Calculations on Sc2VZn (No. 123) (lattice fixed to that of Sc2NbZn) with MS1 (remark: doubtful) yield a mean magnitude of the group velocity on the Fermi surface of 2.555 10⁵ m/s.

With TM, we obtain for Mg2PtCu (Cmmm) (on the lattice of Mg2PtPd) (remark: doubtful) a mean magnitude of the group velocity on the Fermi surface of 8.244 10⁵ m/s.

With HSE06, we obtain for BaSrPdZn (R3m) (on the lattice of BaSrPdAl) (remark: doubtful) a mean magnitude of the group velocity on the Fermi surface of 4.322 10⁵ m/s.

Calculations on Zr2NbAu (No. 123) with LDA (remark: doubtful) yield a mean magnitude of the group velocity on the Fermi surface of 3.601 10⁵ m/s.

With r2SCAN, we obtain for BaNa2La (P4/mmm) (remark: doubtful) a mean magnitude of the group velocity on the Fermi surface of 2.555 10⁵ m/s.

With r2SCAN, we obtain for hcp Co (No. 194) (remark: doubtful) a mean magnitude of the group velocity on the Fermi surface of 3.616 10⁵ m/s.

Calculations on MoAl (No. 227) with MS2 (remark: doubtful) yield a mean magnitude of the group velocity on the Fermi surface of 5.060 10⁵ m/s.

Calculations on AgCu2Pt (I-4m2) with r2SCAN (remark: doubtful) yield a mean magnitude of the group velocity on the Fermi surface of 8.438 10⁵ m/s.

With LDA, we obtain for Hf2TiRh (P4/mmm) (on the lattice of Hf2ZrRh) (remark: doubtful) a mean magnitude of the group velocity on the Fermi surface of 2.508 10⁵ m/s.

With r2SCAN, we obtain for hexagonal NiS (remark: doubtful) a mean magnitude of the group velocity on the Fermi surface of 3.399 10⁵ m/s.

With r2SCAN, we obtain for AuCa (No. 63) (remark: doubtful) a mean magnitude of the group velocity on the Fermi surface of 5.370 10⁵ m/s.

Calculations on Ca3Al (No. 123) (lattice fixed to that of Ca3Mg) with HSE06 yield a mean magnitude of the group velocity on the Fermi surface of 2.822 10⁵ m/s.

With BEEF-vdW, we obtain for Y2TeSe (No. 160) (uniaxial strain ε = +0.75% along [11-20]) (remark: doubtful) a mean magnitude of the group velocity on the Fermi surface of 2.741 10⁵ m/s.

With r2SCAN, we obtain for TaAu (P21/m) (on the lattice of VAu) a mean magnitude of the group velocity on the Fermi surface of 5.704 10⁵ m/s.

Calculations on WRuNi2 (No. 139) with r2SCAN (remark: doubtful) yield a mean magnitude of the group velocity on the Fermi surface of 2.501 10⁵ m/s.

Calculations on omega-phase Ti (uniaxial strain ε = +1.2% along [1-100]) with vdW-DF-cx yield a mean magnitude of the group velocity on the Fermi surface of 2.143 10⁵ m/s.

With optPBE-vdW, we obtain for Sc2IrSn (No. 123) (remark: doubtful) a mean magnitude of the group velocity on the Fermi surface of 3.577 10⁵ m/s.

With SCAN, we obtain for Al3Y (No. 221) (lattice fixed to that of Mg3Y) (remark: doubtful) a mean magnitude of the group velocity on the Fermi surface of 5.745 10⁵ m/s.

Calculations on PtAg3 (No. 221) (external pressure of 4 GPa) with vdW-DF2 yield a mean magnitude of the group velocity on the Fermi surface of 8.953 10⁵ m/s.

With mTASK, we obtain for SnCdS2 (No. 156) (lattice fixed to that of SnHgS2) (remark: doubtful) a mean magnitude of the group velocity on the Fermi surface of 3.455 10⁵ m/s.

With PBEsol, we obtain for B19 VPt a mean magnitude of the group velocity on the Fermi surface of 3.295 10⁵ m/s, an arithmetic mean of the Voigt and Reuss shear moduli of 131.9 GPa, a modulus of elasticity (Hill average) of 339.7 GPa, a Hill-averaged Poisson ratio of 0.288, a longitudinal wave velocity of the polycrystalline aggregate of 5.466 km s⁻¹ and a transverse acoustic velocity v_T in polycrystalline form of 2.982 km s⁻¹.

With HSE06, we obtain for Ir2ZnGe (No. 123) (remark: doubtful) a mean magnitude of the group velocity on the Fermi surface of 3.763 10⁵ m/s.

Calculations on WTa (Fd-3m) (on the lattice of WMo) with r2SCAN+SOC (remark: doubtful) yield a mean magnitude of the group velocity on the Fermi surface of 6.949 10⁵ m/s.

Calculations on ZrAu2Ga (No. 225) with HSE06 (remark: doubtful) yield a mean magnitude of the group velocity on the Fermi surface of 8.646 10⁵ m/s.

Calculations on Ca2Au (No. 139) (lattice fixed to that of Ca2Rh) with r2SCAN yield a mean magnitude of the group velocity on the Fermi surface of 5.373 10⁵ m/s, an intraband plasma frequency ω_p (isotropic average) of 5.258 eV, a Drude ħω_p (ab-plane component) of 5.242 eV, a c-axis Drude plasma frequency of 5.291 eV, an orientation-averaged ρλ product of 12.95 10⁻¹⁶ Ω m² and a basal-plane ρλ of 13.07 10⁻¹⁶ Ω m².

Calculations on CdRh2Zn (Fm-3m) with LDA (remark: doubtful) yield a mean magnitude of the group velocity on the Fermi surface of 4.282 10⁵ m/s.

With rMS-RPBEl, we obtain for PdAg3 (No. 221) a mean magnitude of the group velocity on the Fermi surface of 8.934 10⁵ m/s.

Calculations on Y2SeS (No. 160) with optB88-vdW (remark: doubtful) yield a mean magnitude of the group velocity on the Fermi surface of 3.427 10⁵ m/s.

With optB86b-vdW, we obtain for SrCaF2 (No. 166) (remark: doubtful) a mean magnitude of the group velocity on the Fermi surface of 2.708 10⁵ m/s.

With HSE06, we obtain for AgCuAl2 (R3m) (remark: doubtful) a mean magnitude of the group velocity on the Fermi surface of 8.449 10⁵ m/s.

With LDA, we obtain for Sr2Rh (No. 225) a mean magnitude of the group velocity on the Fermi surface of 3.559 10⁵ m/s, an intraband plasma frequency ω_p (isotropic average) of 3.565 eV and an orientation-averaged ρλ product of 15.25 10⁻¹⁶ Ω m².

Calculations on CaLa (P4/nmm) with WC (remark: doubtful) yield a mean magnitude of the group velocity on the Fermi surface of 1.753 10⁵ m/s.